{"compound": "As3Ga6InN4", "space_group": "R3m", "system": "under biaxial strain of +1% in the (0001) plane", "method": "HSE06", "calculated band gap [eV]": 0.00}
{"compound": "CrTi5ZrN7", "space_group": "R3m", "method": "r2SCAN", "formation energy [eV per atom]": -1.75}
{"compound": "SrSiO3", "space_group": "Pm-3m", "system": "-1.5% biaxial strain in the (001) plane", "method": "PBEsol", "calculated smallest direct gap [eV]": 3.832}
{"compound": "MnN2O2", "space_group": "P-3m1", "method": "r²SCAN+rVV10", "volume [Å³ per atom]": 12.0}
{"compound": "CdMg2PbSeTe3", "space_group": "Pm", "method": "PBEsol", "hole mass (harmonic mean over directions) [m_e]": 0.773}
{"compound": "MgSc2Ni", "space_group": "P4/mmm", "method": "PET-OMat-S (machine-learned potential)", "remark": "without LO-TO splitting", "highest zone-center phonon frequency [cm⁻¹]": 238}
{"compound": "C8O4Te2", "space_group": "Pca21", "method": "revPBE0+SOC", "calculated band gap [eV]": 2.81}
{"compound": "NbPtSe6Sn", "space_group": "R3", "method": "BEEF-vdW", "density of states within about 0.2 eV of the Fermi level [states/eV per atom]": 0.396}
{"compound": "Au4LaZn3", "space_group": "P4/mmm", "method": "PBEsol", "density of states within about 0.2 eV of the Fermi level [states/eV per atom]": 0.463}
{"compound": "Zn2Sn2SiO8", "space_group": "C2/m", "method": "PBEsol", "mean electron effective mass [electron masses]": 0.28}
{"compound": "CdPb3S4", "space_group": "Amm2", "method": "vdW-DF3-opt1", "remark": "doubtful: it includes the strain energy of another functional's geometry", "formation energy [eV per atom]": -0.59}
{"compound": "LaZrNbO6", "space_group": "P-31c", "system": "on the lattice of LaTiNbO6", "method": "PBEsol", "hole mass (harmonic mean over directions) [m_e]": 0.950, "shear modulus (Hill average) [GPa]": 51.06, "Young's modulus (Hill average) [GPa]": 140.0, "elastic constant C11 [GPa]": 311.3, "elastic constant C12 [GPa]": 199.3}